Computed values

Calculations on a Ge3≡Ge• dangling bond near the HfO2/Ge(001) interface (0.7 Å into the Ge from interface 2, the lower (001) face of Ge against HfO2, total charge -1, reaction: Ge-H + H in a bond of the channel → bare Ge + H2) with DFT-r2SCAN (remark: one path at one site in one model; the bonds that change differ from those named; not checked against measurements) yield an energy of the initial state relative to the neutral dangling bond alone, H2 in the gas and an electron at the conduction edge of Ge of 0.31 eV, an energy of the transition state relative to the neutral dangling bond alone, H2 in the gas and an electron at the conduction edge of Ge of 1.02 eV and an energy of the final state relative to the neutral dangling bond alone, H2 in the gas and an electron at the conduction edge of Ge of -0.51 eV.